First-principles data

r2SCAN+rVV10 run on bare (-111) surface of monoclinic ZrO2, surface Zr atom (bonded to 6 O, and to Cl of the adsorbate; 0.8 Å below the adsorbate-free surface's top heavy atom; one of 2 alike) beside reacted SiMe3Cl (split into C3H9Si (on O) and Cl (on Zr)), 0.75 nm⁻² coverage (remark: other products may be lower) finished: smallest bond length d(Zr–O) = 2.00 Å, longest Zr–O bond length = 2.25 Å, surface–adsorbate Zr–Cl bond length = 3.12 Å